LaPdSn in Pnma
functional: r2SCAN
middle principal plasma frequency normalised by the highest: 0.88
flat-surface solar absorptance: 50 %
light transmittance τ<sub>v</sub> of a layer of thickness 200 nm under daylight illumination: 0.00 %
Q<sub>LSP</sub> (−ε′/ε″) at 555 nm: 0.00
reflectance at 555 nm: 48 %
difference in reflectivity between polarization directions at a wavelength of 555 nm: 7 points

orthorhombic Y<sub>2</sub>BeO<sub>4</sub> in Pnma
functional: HSE06
lattice thermal conductivity along the a axis at room temperature from the Boltzmann transport equation with HSE06: 3.58 W m-1 K-1
HSE06 phonon thermal conductivity in the b direction at room temperature from Boltzmann transport theory: 5.24 W m-1 K-1
phonon thermal conductivity along c at room temperature from Boltzmann transport calculations with the HSE06 hybrid functional: 3.64 W m-1 K-1
Λ at κ<sub>cum</sub>/κ<sub>L</sub> = 0.5 (HSE06 phonon BTE, 300 K): 28.0 nm
HSE06-BTE average κ<sub>lat</sub> at room temperature with no isotope scattering: 4.16 W m-1 K-1
relative contribution of four-phonon processes to the scattering of heat-carrying modes at room temperature, from the Boltzmann transport equation with HSE06: 14.0 %